Task: estimate the PET-MAD-S 1.6 (machine-learned potential) result for Zr substituting for Pt in PtS (P42/mmc) (1 in 16).
Answer: substitution energy -2.3 eV

Q: What does HSE06 hybrid DFT give for TlHgGaF₆ (P312, #149)?
A: The calculated widest gap near the Fermi level is 4.242 eV and the calculated gap between filled and empty levels is 4.242 eV.

Q: What does HSE06 hybrid DFT give for a (001) surface slab of IrSbAs (roughly 9 angstroms thick, using the ordered phase's crystallographic axes, outermost arsenic atoms replaced by phosphorus)?
A: The calculated band gap is 0.0 eV.

Task: estimate the r2SCAN meta-GGA result for the (101̄0) surface plane of SrAu₂Cu (R3̄m, #166) (film 6.4 angstroms in thickness).
Answer: calculated band gap 0.0 eV

Q: What does DFT (PBEsol) give for Ru₂PtAg (R3m, #160)?
A: The volume is 15 Å³/atom.

Q: What does MACE-MPA-0 (machine-learned potential) give for MgSn₂As₂ (R3̄m, #166)?
A: The shear modulus (Hill average) is 19.92 GPa, the Young's modulus (Hill average) is 51.35 GPa, the elastic constant C11 is 74.89 GPa, the elastic constant C12 is 25.30 GPa, the elastic constant C13 is 28.97 GPa and the elastic constant C33 is 52.00 GPa.

Task: estimate the v2-sregTM result for Cd substituting for Ti (15-fold site) in Ti5Si3 (P63/mcm) (1 in 20).
Answer: density of states within about 0.4 eV of the Fermi level 0.689 states/eV per atom

Task: estimate the PBEsol+D3(BJ) result for Li₂SeI₆ (R3̄, #148) (remark: doubtful).
Answer: hole mass (harmonic mean over directions) 0.735 m_e

Task: estimate the MACE-MPA-0 (machine-learned potential) result for La5Pb2O12 (C2/m).
Answer: shear modulus (Hill average) 39.32 GPa, Young's modulus (Hill average) 106.1 GPa, Poisson's ratio (Hill average) 0.349, longitudinal speed of sound in a polycrystal 4.991 km/s, transverse speed of sound in a polycrystal 2.403 km/s and elastic Debye temperature 314.7 K

Task: estimate the HSE06 hybrid DFT result for Ti₂Nb₅Mo (I4/mmm, #139).
Answer: formation energy 0.0 eV/atom

Task: estimate the DFT-LDA result for a neutral Pd-on-Sn antisite (site 2 of 2) in TiPd12Sn3 (P4/mmm) (32-atom cell).
Answer: density of states within about 0.4 eV of the Fermi level 0.605 states/eV per atom

Q: What does DFT-LDA give for Nb3Se4 (P63/m)?
A: The density of states within about 0.4 eV of the Fermi level is 0.471 states/eV per atom.